Computed values

Task: estimate the r2SCAN+rVV10 result for the removal of one surface atom as InCl3(g) on initially bare InP(110), after adsorbing 8.2 HCl per nm² (1.47 nm² cell) (remark: not checked against measurements; a rebuilt layer, which a real surface needn't reach; an upper bound).
Answer: E_removal (easiest site found, any ligands from the surface) 2.45 eV

Task: estimate the RPBE//r2SCAN+rVV10 result for the removal of one surface atom as RuBr(g) on Br-covered Ru(0001) at a coverage of 7.9 Br atoms/nm², starting from the clean surface (0.76 nm² cell) (remark: not checked against measurements; an upper bound).
Answer: E_removal (easiest site found, any ligands from the surface) 5.08 eV

Task: estimate the HSE06//r2SCAN+rVV10 result for the removal of one surface atom as GeBr(g) on bare buckled-dimer Ge(100), p(2×2) cell, following bromine adsorption to 4.7 × 10¹⁴ cm⁻² (1.28 nm² cell) (remark: not checked against measurements; an upper bound; its electronic state is in doubt).
Answer: E_removal (easiest site found, any ligands from the surface) 3.97 eV

Q: What does rev-vdW-DF2//r2SCAN+rVV10 give for the removal of one surface atom as SiCl4(g) on restructured clean β-Si3N4(0001) after N-to-Cl exchange of 1.3 N nm⁻² at 3 Cl per N removed (1.50 nm² cell) (remark: not checked against measurements; a rebuilt layer, which a real surface needn't reach; an upper bound)?
A: The E_removal (easiest site found, any ligands from the surface) is 9.38 eV.

Task: estimate the HSE06//r2SCAN+rVV10 result for the removal of one surface atom as SiF4(g) on 4H-SiC(0001), with one H on each top Si atom, after adsorbing 6.1 HF per nm² (0.98 nm² cell) (remark: not checked against measurements; a rebuilt layer, which a real surface needn't reach; an upper bound; on the hexagonally stacked one of this polytype's two terraces).
Answer: E_removal (easiest site found, any ligands from the surface) 3.00 eV

Task: estimate the rev-vdW-DF2//r2SCAN+rVV10 result for the removal of one surface atom as ZnF2(g) on initially clean a-InGaZnO4 after O → 2 F exchange at 0.9 O sites per nm² (1.16 nm² cell) (remark: not checked against measurements; an upper bound; one patch of a glass that a learned potential made).
Answer: E_removal (easiest site found, any ligands from the surface) 4.16 eV

Q: What does HSE06//r2SCAN+rVV10 give for the removal of one surface atom as H2O(g) on hydroxylated wurtzite ZnO(0001), with 5.6 bridging OH per nm², after adsorbing 7.4 HF per nm² (1.08 nm² cell) (remark: not checked against measurements; a rebuilt layer, which a real surface needn't reach; an upper bound; the polar slab has an unscreened field)?
A: The E_removal (easiest site found, any ligands from the surface) is 0.55 eV.

Task: estimate the RPBE//r2SCAN+rVV10 result for the removal of one surface atom as NO(g) on initially bare TiN(100), after adsorbing 2.8 O per nm² (0.71 nm² cell) (remark: not checked against measurements; a rebuilt layer, which a real surface needn't reach; an upper bound).
Answer: E_removal (easiest site found, any ligands from the surface) 5.91 eV

Q: What does RPBE//r2SCAN+rVV10 give for the removal of one surface atom as H2O(g) on (111) surface of cubic bixbyite Y2O3, initially clean, following adsorption of 6.2 HCl nm⁻² (1.94 nm² cell) (remark: not checked against measurements; a rebuilt layer, which a real surface needn't reach; an upper bound)?
A: The E_removal (easiest site found, any ligands from the surface) is 0.38 eV.

Q: What does RPBE//r2SCAN+rVV10 give for the removal of one surface atom as AlCl(g) on Cl-covered Al(110) at a coverage of 13.3 Cl atoms/nm², starting from the clean surface (0.90 nm² cell) (remark: not checked against measurements; a rebuilt layer, which a real surface needn't reach; an upper bound)?
A: The E_removal (easiest site found, any ligands from the surface) is 2.11 eV.

Task: estimate the rev-vdW-DF2//r2SCAN+rVV10 result for the removal of one surface atom as H2O(g) on initially bare α-Al2O3(0001) slab carrying 10.2 adsorbed HF per nm² (1.37 nm² cell) (remark: not checked against measurements; a rebuilt layer, which a real surface needn't reach; an upper bound).
Answer: E_removal (easiest site found, any ligands from the surface) 1.10 eV

Q: What does rev-vdW-DF2//r2SCAN+rVV10 give for the removal of one surface atom as SiF3(g) on Si0.5Ge0.5(100)-(2×1) with one H per dimer atom, after taking up 3.3 HF per nm² (1.23 nm² cell) (remark: not checked against measurements; a rebuilt layer, which a real surface needn't reach; an upper bound; one random arrangement of the alloy)?
A: The E_removal (easiest site found, any ligands from the surface) is 2.97 eV.

Q: What does r2SCAN+rVV10 give for the removal of one surface atom as H2O(g) on rearranged hydroxylated h-La2O3(0001) (OH-terminated) + 1.7 adsorbed HCl/nm² (1.20 nm² cell) (remark: not checked against measurements; a rebuilt layer, which a real surface needn't reach; an upper bound)?
A: The E_removal (easiest site found, any ligands from the surface) is 1.75 eV.

Q: What does HSE06//r2SCAN+rVV10 give for the removal of one surface atom as SiCl2(g) on initially bare Si(100), with buckled dimers (p(2×2)), after adsorbing 6.8 HCl per nm² (1.18 nm² cell) (remark: not checked against measurements; a rebuilt layer, which a real surface needn't reach; an upper bound)?
A: The E_removal (easiest site found, any ligands from the surface) is 1.49 eV.

Task: estimate the HSE06//r2SCAN+rVV10 result for the removal of one surface atom as HfCl4(g) on otherwise bare amorphous HfO2 slab carrying 7.5 adsorbed HCl per nm² (1.20 nm² cell) (remark: not checked against measurements; a rebuilt layer, which a real surface needn't reach; an upper bound; one patch of a glass that a learned potential made).
Answer: E_removal (easiest site found, any ligands from the surface) 0.04 eV

Q: What does RPBE//r2SCAN+rVV10 give for the removal of one surface atom as MoCl5(g) on Cl-covered Mo(100) at a coverage of 20.2 Cl atoms/nm², starting from the clean surface (0.79 nm² cell) (remark: not checked against measurements; a rebuilt layer, which a real surface needn't reach; an upper bound; its electronic state is in doubt; r2SCAN+rVV10's magnetism here may be an artefact)?
A: The E_removal (easiest site found, any ligands from the surface) is 0.91 eV.

Q: What does HSE06//r2SCAN+rVV10 give for the removal of one surface atom as NH3(g) on AlN(10-10), with one OH on each top Al and one H on each top N, after adsorbing 1.1 HCl per nm² (0.93 nm² cell) (remark: not checked against measurements; an upper bound; the starting surface has a lower form)?
A: The E_removal (easiest site found, any ligands from the surface) is -0.49 eV.

Q: What does RPBE//r2SCAN+rVV10 give for the removal of one surface atom as Ni(g) on initially bare NiAl(110), after adsorbing 4.3 Cl per nm² (0.92 nm² cell) (remark: not checked against measurements; an upper bound)?
A: The E_removal (easiest site found, any ligands from the surface) is 4.22 eV.

Q: What does rev-vdW-DF2//r2SCAN+rVV10 give for the removal of one surface atom as Ir(g) on N-covered Ir(111) at a coverage of 5.2 N atoms/nm², starting from the clean surface (0.76 nm² cell) (remark: not checked against measurements; an upper bound)?
A: The E_removal (easiest site found, any ligands from the surface) is 8.94 eV.

Q: What does rev-vdW-DF2//r2SCAN+rVV10 give for the removal of one surface atom as H2O(g) on HF-modified hydroxylated α-quartz SiO2(0001), starting from 9.7 geminal silanols per nm² and adsorbing 0.7 HF per nm² (1.44 nm² cell) (remark: not checked against measurements; an upper bound)?
A: The E_removal (easiest site found, any ligands from the surface) is 0.65 eV.

Task: estimate the HSE06//r2SCAN+rVV10 result for the removal of one surface atom as CH(g) on H-adsorbed diamond(100) (θ = 7.9 H/nm², clean starting surface: 2×1, symmetric dimers) (1.01 nm² cell) (remark: not checked against measurements; an upper bound; r2SCAN+rVV10's magnetism here may be an artefact).
Answer: E_removal (easiest site found, any ligands from the surface) 10.66 eV

Task: estimate the r2SCAN+rVV10 result for the removal of one surface atom as Ru(g) on Br-covered RuAl(110) at a coverage of 8.0 Br atoms/nm², starting from the clean surface (1.00 nm² cell) (remark: not checked against measurements; an upper bound; r2SCAN+rVV10's magnetism here may be an artefact).
Answer: E_removal (easiest site found, any ligands from the surface) 6.92 eV

Q: What does r2SCAN+rVV10 give for the removal of one surface atom as H2O(g) on hydroxylated bixbyite In2O3(111), with 3.4 bridging OH per nm², after adsorbing 4.5 HF per nm² (1.78 nm² cell) (remark: not checked against measurements; a rebuilt layer, which a real surface needn't reach; an upper bound)?
A: The E_removal (easiest site found, any ligands from the surface) is 1.26 eV.

Q: What does rev-vdW-DF2//r2SCAN+rVV10 give for the removal of one surface atom as Cu(g) on initially bare Cu(100), after adsorbing 11.8 N per nm² (1.01 nm² cell) (remark: not checked against measurements; an upper bound; the slab may be too thin)?
A: The E_removal (easiest site found, any ligands from the surface) is 3.74 eV.

Task: estimate the rev-vdW-DF2//r2SCAN+rVV10 result for the removal of one surface atom as WO2(g) on O-covered W(110) at a coverage of 3.5 O atoms/nm², starting from the clean surface (0.85 nm² cell) (remark: not checked against measurements; an upper bound).
Answer: E_removal (easiest site found, any ligands from the surface) 10.09 eV

Task: estimate the rev-vdW-DF2//r2SCAN+rVV10 result for the removal of one surface atom as Pt(g) on O-covered Pt(111) at a coverage of 30.0 O atoms/nm², starting from the clean surface (0.80 nm² cell) (remark: not checked against measurements; a rebuilt layer, which a real surface needn't reach; an upper bound; its electronic state is in doubt; r2SCAN+rVV10's magnetism here may be an artefact).
Answer: E_removal (easiest site found, any ligands from the surface) 8.25 eV

Q: What does HSE06//r2SCAN+rVV10 give for the removal of one surface atom as H2O(g) on fluorinated m-ZrO2(001), 7.5 bridging F nm⁻², after an uptake of 1.9 HF nm⁻² (1.07 nm² cell) (remark: not checked against measurements; an upper bound)?
A: The E_removal (easiest site found, any ligands from the surface) is 1.45 eV.